Computed values

Hg(Al) in RhCuAl2 (P4/mmm, #123) (sublattice concentration 1/16) was studied in PBEsol, where its density of states N(E) averaged over approximately EF ± 0.4 eV equals 0.318 states/eV per atom.